We ran detailed balance with unit sticking on r²SCAN+rVV10//rev-vdW-DF2 on CO2/MoSi2(10-11) (hexagonal phase, Si termination) (remark: the same calculation in rev-vdW-DF2 missed its lab check on binding energies) and found that its log10 of the desorption rate constant in s⁻¹ (200 °C) is 9.5, its log10 of the desorption rate constant in s⁻¹ (300 °C) is 10.8 and its log10 of the desorption rate constant in s⁻¹ (400 °C) is 11.6.

We ran detailed balance with unit sticking on r²SCAN+rVV10//rev-vdW-DF2 on the HN(CH3)2 adsorbate on Mo(321) (remark: the same calculation in rev-vdW-DF2 missed its lab check on binding energies) and found that its log10 of the desorption rate constant in s⁻¹ (200 °C) is 0.6, its log10 of the desorption rate constant in s⁻¹ (300 °C) is 3.3 and its log10 of the desorption rate constant in s⁻¹ (400 °C) is 5.2.